r2SCAN gives Ga1 La2 Ni4 Si3 (P-4m2) a formation energy from the elements of -0.73 eV/atom.

r2SCAN gives B20 cobalt monosilicide (P213) a formation energy from the elements of -0.48 eV/atom. When it is measured, the formation enthalpy is -24 kcal/mol, or -0.52 eV/atom (FeSi type).